Os<sub>2</sub>B (osmium boride) (space group P6<sub>3</sub>/mmc) (no spin) was studied in r2SCAN, where its ρ equals 18.69 g cm⁻³, its cohesion energy equals 7.60 eV per atom and its D(E<sub>F</sub>) equals 0.40 per eV per atom. Within r2SCAN, AsIrNaO<sub>6</sub> (space group P312) is found to have a ρ of 5.81 g cm⁻³, a ΔE vs. competing phases of 56 meV per atom and a cohesion energy of 4.29 eV per atom. Ti<sub>4</sub>MoSi<sub>3</sub> (titanium molybdenum silicide) (space group I4/mcm) was studied in r2SCAN, where its ρ equals 5.09 g cm⁻³, its ΔE vs. competing phases equals -9 meV per atom, its cohesion energy equals 5.56 eV per atom and its D(E<sub>F</sub>) equals 0.73 per eV per atom. PaPtGe (protactinium platinum germanide) (space group P-6m2) was studied in r2SCAN, where its ρ equals 13.74 g cm⁻³, its ΔE vs. competing phases equals 12 meV per atom, its cohesion energy equals 6.26 eV per atom and its D(E<sub>F</sub>) equals 0.83 per eV per atom. Within r2SCAN+rVV10, Tl2HgGeO4 (space group I-42m) is found to have a ρ of 9.21 g cm⁻³, a ΔE vs. competing phases of 151 meV per atom and a cohesion energy of 3.59 eV per atom. HgIn<sub>2</sub>S<sub>4</sub> (mercury indium sulfide) (space group Fd-3m) was studied in r2SCAN+rVV10, where its ρ equals 5.74 g cm⁻³, its ΔE vs. competing phases equals -32 meV per atom and its cohesion energy equals 3.27 eV per atom. As measured, it has a density of 5.815 g/cm³ (spinel, X-ray density). Y<sub>5</sub>Mg<sub>7</sub>Ga<sub>4</sub>Si<sub>2</sub> (yttrium magnesium gallium silicide) (space group Pmm2) was studied in r2SCAN, where its ρ equals 4.04 g cm⁻³, its ΔE vs. competing phases equals 15 meV per atom, its cohesion energy equals 3.49 eV per atom and its D(E<sub>F</sub>) equals 0.47 per eV per atom. SiAs2O4F2 (space group P-1) was studied in PBE, where its ρ equals 2.80 g cm⁻³, its ΔE vs. competing phases equals 21 meV per atom and its cohesion energy equals 4.80 eV per atom. ordered NiAs<sub>0.75</sub>P<sub>1.25</sub> (space group R3) was studied in PBEsol, where its ρ equals 6.08 g cm⁻³ and its D(E<sub>F</sub>) equals 0.18 per eV per atom. SnF<sub>3</sub> (tin fluoride) (space group Pm-3m) (no spin) was studied in r2SCAN, where its ρ equals 3.76 g cm⁻³, its cohesion energy equals 3.91 eV per atom and its D(E<sub>F</sub>) equals 0.164 per eV per atom. ThTcB4 (space group Cmmm) was studied in r2SCAN, where its ρ equals 9.29 g cm⁻³, its ΔE vs. competing phases equals -48 meV per atom, its cohesion energy equals 6.80 eV per atom and its D(E<sub>F</sub>) equals 0.19 per eV per atom. K<sub>2</sub>CrOsO<sub>6</sub> (potassium chromium osmium oxide) (space group Fm-3m) was studied in r2SCAN, where its ρ equals 6.04 g cm⁻³, its ΔE vs. competing phases equals 100 meV per atom, its cohesion energy equals 4.76 eV per atom and its D(E<sub>F</sub>) equals 0.21 per eV per atom. KCaBi (space group F-43m) was studied in r2SCAN, where its ρ equals 4.24 g cm⁻³, its ΔE vs. competing phases equals 302 meV per atom and its cohesion energy equals 2.32 eV per atom. SrCaCu<sub>2</sub>N<sub>2</sub> (strontium calcium copper nitride) (space group P-4m2) was studied in r2SCAN, where its ρ equals 4.83 g cm⁻³, its ΔE vs. competing phases equals 11 meV per atom and its cohesion energy equals 4.13 eV per atom. Within r2SCAN+rVV10, AgFeCrF<sub>7</sub> (silver iron chromium fluoride) (space group Cc) is found to have a ρ of 4.67 g cm⁻³ and a ΔE vs. competing phases of 11 meV per atom. Within r2SCAN, Ca2TiF6 (space group I4/mmm) is found to have a ρ of 3.53 g cm⁻³ and a cohesion energy of 5.46 eV per atom.